Calculated properties

compound & space group & case & theory & remark & result \\
\hline
cesium arsenide (Cs$_{3}$As) & P6$_{3}$cm & S on the As site (SAs), 1 of 6 replaced & HSE06 & - & computed largest E$_{g}$ near the Fermi energy 0.231 eV; computed energy separation between the highest filled and lowest empty states 0.000 eV \\
NaAg2Cl3 & I4/mmm & (110) surface, 11.0 Å film & r2SCAN & - & electron affinity 3.43 eV \\
In3GaAl2As6 & Cm & - & PET-OMAD-S (machine-learned potential) & - & heat of formation -0.28 eV per atom \\
SnVS$_{4}$ & Pmn2$_{1}$ & nanosheet, layer count 1 & r2SCAN+D3(BJ) & - & heat of formation -0.68 eV per atom \\
ordered Zr$_{0.5}$Ti$_{0.5}$Te$_{2}$ & P2/m & Ni on the Ti site (NiTi), 1 of 4 replaced & HSE06 & doubtful: it includes the strain energy of another functional's geometry & energy of substitution 2.67 eV \\
YFrO$_{2}$ & P6$_{3}$/mmc & (11-20) surface, film thickness 5.3 Å & HISS & - & electron affinity 1.00 eV \\
LaBr2 & R3m & sheet, 1 layer & rev-vdW-DF2 & - & electronic density of states near the Fermi level (within about 0.2 eV) 1.517 states/eV per atom \\
InMnAgTe$_{3}$ & P1 & I on the Te site (ITe) (next to 1 Ag, 1 In and 2 Mn), 1 of 18 replaced & M06-SX & doubtful: the moment doesn't fit the electron count, so bands are partly filled on this k-mesh & computed largest E$_{g}$ near the Fermi energy 0.898 eV; computed energy separation between the highest filled and lowest empty states 0.000 eV; M$_{tot}$ per cell 0.500 Bohr magnetons; maximum atom-resolved spin moment 4.537 Bohr magnetons \\
Al$_{2}$GaN$_{3}$ & P31m & neutral vacancy on the Al sublattice (VAl) (site 2 of 2), 36-atom supercell & r2SCAN & - & mean outward displacement of first-shell atoms from the defect site 0.215 angstrom; largest atomic shift in the host crystal 0.223 angstrom \\
orthorhombic copper zinc silicon selenide & - & Pb on the Zn site (PbZn), 1 of 4 replaced & r2SCAN+rVV10 & - & energy of substitution 1.13 eV \\
Li2PdBr6 & P-31m & - & SevenNet-l3i5+D3(BJ) (machine-learned potential) & - & VRH shear modulus G 6.39 GPa; Young's modulus E in the Hill approximation 17.13 GPa; stiffness matrix element C11 35.97 GPa; stiffness matrix element C12 14.10 GPa; stiffness matrix element C13 10.89 GPa; stiffness matrix element C33 23.09 GPa \\
ScYCSe & R3m & (11-20) surface, film thickness 8.9 Å & r2SCAN+rVV10 & - & electron affinity 3.10 eV \\
MgHf4Zn & P4/mmm & (110) surface, 8.9 Å film & vdW-DF-cx & doubtful: it includes the strain energy of another functional's geometry & γ$_{surf}$ 2.11 J/m^2 \\
Zn$_{2}$MgSSe$_{2}$ & I-4m2 & (100) surface, film thickness 9.9 Å & LDA & - & electron affinity 4.12 eV \\
ordered Cd$_{0.25}$Hg$_{0.75}$Te & R3m & neutral Cd-on-Hg antisite (CdHg) (site 3 of 3), 32-atom supercell & OFR2 & - & computed energy separation between the highest filled and lowest empty states 0.000 eV \\
SnCa$_{2}$Ba & Cmcm & (001) surface, film thickness 18.0 Å & r2SCAN & - & electronic density of states near the Fermi level (within about 0.2 eV) 0.778 states/eV per atom \\